Calculated properties

Within PBE, NiAs-type TiTe [No. 194] is found to have a formation energy per atom of -0.61 eV atom⁻¹. Within GFN1-xTB (tight binding), NaMo6Se8 [R-3] (at 4 GPa) is found to have a density of states N(E) averaged over approximately EF ± 0.4 eV of 0.786 states/eV per atom.